DFT results

missing gallium atom with 2 added H near the interface of amorphous SiO2 on amorphous InGaZnO4, 2.6 Å into the a-InGaZnO4 from interface 1; HISS (remark: one site in one model; a metastable level in HSE06; includes a wider rearrangement of the stack; an unsure charge correction; the same calculation in HSE06 missed its lab check); ε(+4/+3) − E_VBM, a-InGaZnO4: 1.81 eV